DFT results

According to LAK on r2SCAN geometries, a hydroxyl's H at an O vacancy holding two H (charge +2) in amorphous phase of In-Ga-Zn-O with 1:1:4 cation stoichiometry (remark: such values missed their lab check, which had only other elements; a learned potential made the glass; some sites aren't minima in HSE06) has an absolute ²H quadrupole coupling constant C_Q, averaged over 6 sites of 0.262 MHz, an unsigned quadrupolar coupling C_Q of the ²H nucleus, lowest value among 6 sites of 0.228 MHz, a magnitude of the ²H NQCC C_Q, highest of 6 sites of 0.301 MHz and a 1σ dispersion in the magnitude of C_Q (e²qQ/h) for ²H over 6 sites of 0.025 MHz. According to rev-vdW-DF2, the band of the Si-H stretch of SiH bonded to three Si (2 modes per cell) beside the reacting site before the step PH3(g) → PH2* + H* (at two bonded surface atoms (bare Si and bare Si)) on otherwise H-covered Si(110) (1.3 nm² cell) has a harmonic vibrational frequency (intensity-weighted average) of 2066 cm⁻¹. At the HSE06 hybrid DFT level, a nitrogen–aluminum divacancy (V_{N}–V_{Al}) in w-AlN (net spin 1 μB at charge -1 and 0 μB at charge -2) shows a mass-weighted atomic displacement between the relaxed -1 and -2 charge states of 2.23 amu^½ Å and a largest atomic displacement between the -1 and -2 charge states of 0.29 Å. At the r2SCAN+rVV10 level, a top Ba atom (originally bonded to 7 F) carrying 2 CH3 (the surface has 2 F fewer) on BaF₂ surface with (111) orientation (1.48 nm² cell) shows a QTAIM charge of the Ba atom of 1.66 e, a total Bader charge of the ligands of -1.57 e, a Ba atom outward displacement of 0.00 Å, a minimum Ba-surface bond length of 2.62 Å and a CN of Ba to the surface (remaining bonds, excluding ligands) of 5. At the optB88-vdW//rev-vdW-DF2 level, the CHCHCHCHCCH + O → CHCHCCHCCH + OH reaction with all species adsorbed on Ir(100) (remark: not checked against measurements) shows a reaction energy at infinite separation of the adsorbed species of -0.05 eV. At the r2SCAN meta-GGA level, an O atom (bonded to 1 In and 3 Zn; 3.47 Å from the defect) at interstitial H (charge +1; as a hydroxyl; nearest metals Zn at 2.4 Å, Zn at 2.4 Å, Zn at 2.5 Å, Zn at 2.6 Å and Zn at 2.7 Å) in amorphous In-Zn oxide (In:Zn = 1:5) (remark: such values missed their lab check; a learned potential made the glass; includes a lasting rearrangement of the glass) shows a NQCC C_Q for ¹⁷O of -3.06 MHz and an electric field gradient asymmetry parameter of 0.72. At the r2SCAN meta-GGA level, B on O's site in wurtzite ZnO [P63mc] (charge +3, B relaxed off the site, like an interstitial beside a vacancy) shows a shortest B–O distance among the neighbors of B and of its initial site of 1.38 Å, a stretching constant k(B–O) for the nearest O among atoms neighboring B or its starting site of 24.1 eV/Å², a B–O distance for the 2nd to 3rd nearest O atoms among the neighbors of B and of its initial site of 1.41 Å, a B–O bond-stretching force constant k (2nd–3rd closest O among the neighbours of B and of its original site) of 18.4 eV/Å², a shortest B–Zn distance among the neighbors of B and of its initial site of 2.35 Å and a stretching constant k(B–Zn) for the nearest Zn among atoms neighboring B or its starting site of 5.2 eV/Å². At the DD-r2SCAN level, Mn incorporated on the Mg sublattice (Mn_{Mg}) in rock salt MgO (net spin 3 μB at charge +2 and 4 μB at charge +1) (remark: such values missed their lab check) shows a vertical luminescence energy for conduction-band electron capture, initial defect charge +2 of 4.58 eV, a vertical photoionisation energy for electron release from charge state +1 of 7.96 eV, an Eem^vert (h⁺ capture, initial q = +1) of 0.66 eV and a Franck-Condon photoionization energy for hole release from charge +2 of 4.04 eV. At the r2SCAN meta-GGA level, Cu on Zr's site in monoclinic ZrO2 [P21/c] (net spin 1 μB at charge -2 and 0 μB at charge -3) shows a mass-weighted atomic displacement between the relaxed -2 and -3 charge states of 2.57 amu^½ Å and a largest atomic displacement between the -2 and -3 charge states of 0.29 Å. According to DFT (PBEsol), the band of the Si-N stretch of NH2 bonded to Si (the lower in wavenumber of 2 such; one mode per cell) at the reacting site after the step N-HfCl(NH2)2* + NH3 → N-Hf(NH2)3* + HCl (earlier: HfCl4 binds at N-H and loses Cl as HCl, then NH3 replaces the grafted group's Cl with NH2, releasing HCl (twice)) on β-phase Si₃N₄ (0001) surface with areal densities of 6.0 NH₂/nm² and 6.0 NH/nm² (1.5 nm² cell) (remark: the product may have lower forms) has a ⟨d⟩ of the stretching bonds of 1.754 Å. According to RPBE, Zn_3/RuAl(110) (clean surface) (unreacted with the surface) (remark: the same calculation in r2SCAN+rVV10 missed its lab check) has an E_upright/heaped − E_flat of 1.05 eV. At the optB88-vdW//rev-vdW-DF2 level, the splitting of surface-bound SiH₃CH₃ into surface-bound SiH₂CH₃ and H on the Co/Si-terminated (100) face of CoSi already carrying 8.5 adsorbed chlorine atoms per square nanometer (1.17 nm² cell) (remark: not checked against measurements; the surface itself rearranges; the layer rearranges into a higher form than its reference, and a lower one may exist) shows a reaction energy at infinite separation of the adsorbed species of 0.67 eV. According to r2SCAN meta-GGA, an extra Nb atom in amorphous Ti35Al15N50 (relaxed from the largest voids, mean over sites) (remark: not checked against measurements; a learned potential made the glass; an estimate, as the glass settled further at some sites) has a solution energy with respect to elemental bulk Nb of 0.40 eV. According to BEEF-vdW on rev-vdW-DF2 geometries, an ordered monolayer of the carboxylic acid C13H23F3O2 (R-COOH → RCOO* + H*, R = 12,12,12-trifluorododecyl, H* on a surface anion) on clean GaN(101̄0) surface (remark: not checked against measurements; a small difference, which magnifies errors) has a differential reaction energy per molecule from 2.43 to 3.04 molecules/nm² (negative = favorable) of -4.3 eV and a differential reaction energy per molecule from 3.04 to 4.06 molecules/nm² (negative = favorable) of -2.9 eV. At the rev-vdW-DF2 level, RhF₆* scission to RhF₅* + F* on Si-terminated RhSi (011) (MnP structure type, axis convention b < a < c) precovered by 7.6 Cl nm⁻² (1.58 nm² cell) (remark: the layer rearranges into a higher form than its reference, and a lower one may exist) shows a TS Rh···F distance (bond cleavage) of 2.65 Å, a modulus of the imaginary harmonic frequency of the transition structure on a rigid slab of 50 cm⁻¹, a net atomic Bader charges summed over the adsorbate in the transition state of -2.14 e and a ZPE correction to Ea,fwd of -0.02 eV. According to ωB97X-D3(BJ), the gas-phase protolysis RuHF4 + H2 → RuH2F3 + HF has a H-F distance (new bond, second product) of 0.93 Å and a Mayer bond order between the newly bonded H and F atoms in the second product of 0.97.